Calculated properties

LDA gives rhombohedral BaInPt2 (No. 166) a volume per atom of 24.5 Å³ per atom.

HSE gives tetragonal AlCaGa2Zn (No. 119) (+1.5% biaxial strain in the (001) plane) a volume per atom of 20.0 Å³ per atom.

EAM (force field) predicts that monoclinic Co3FePt2 (No. 10) has a volume per atom of 12.1 Å³ per atom.

r²SCAN gives tetragonal BiOSe (No. 139) (-1% uniaxial strain along [001]) a volume per atom of 20.6 Å³ per atom.